DFT results

Task: estimate the r2SCAN result for rubidium uranium oxide (RbU₂O₆) (P4mm, No. 99).
Answer: V/N 17.1 Å³ per atom